compound & space group & theory & result \\
\hline
Bi$_2$Sb$_2$PoTe$_2$ & R$\bar{3}$m & r2SCAN+rVV10 & theoretical density 7.88 g/cm^3; E$_{hull}$ (compound itself excluded from the hull) 22 meV per atom; cohesive energy of the solid 2.71 eV per atom; N(E$_F$) 0.03 per eV per atom \\
Cr$_2$GaGe & P4/mmm & r2SCAN & volume per atom 15.3 Å³/atom \\
Zr$_4$MnSi (2 2 1) surface & P4/mcc & r2SCAN & E$_{vac}$ − E$_F$ 3.70 eV \\
La2FeRhTe6 & C2/m & r2SCAN+rVV10 & total magnetic moment per atom 0.00 μB/atom \\
SrMg & Cmcm & the learned potential PET-MAD, at its own relaxed structure and not DFT's & volume V after geometry optimisation with a machine-learned force field 38.76 Å³/atom; ML-potential energy of formation for structures optimised with the same potential -0.013 eV per atom; ΔE$_{MLIP}$ vs. competing phases (all phases MLIP-relaxed) 82 meV per atom \\
alpha-RhBi$_4$ & - & r2SCAN+rVV10 & formation energy from the elements -0.14 eV per atom \\
ordered PdSe$_{0.5}$S$_{0.5}$ & I4/mmm & r2SCAN+rVV10 & volume per atom 18.5 Å³/atom \\
V$_2$Fe$_4$BeSi & P4/mmm & r2SCAN & total magnetic moment per atom 0.00 μB/atom \\
ZrF$_4$ (0 0 1) surface & Cmme & r2SCAN+rVV10 & ionization potential 10.93 eV \\
HfFeZn$_2$ & R$\bar{3}$m & r2SCAN & calculated electronic band gap 0.00 eV \\
Cd2CoO4 & Fddd & r2SCAN & modulus of elasticity in shear 30 GPa; Young's modulus E 83 GPa \\
Fe$_9$Ti$_3$O$_{16}$ & C2 & r2SCAN+U & formation energy from the elements -2.10 eV per atom \\